Simulation summary

PET-OMAD-S (machine-learned potential) run on cubic AlPt3, -3.6% biaxial strain in the (001) plane, other dimensions held finished: strain-induced change in total energy = 66.36 meV/atom, average in-plane stress (tensile positive) = -22.72 GPa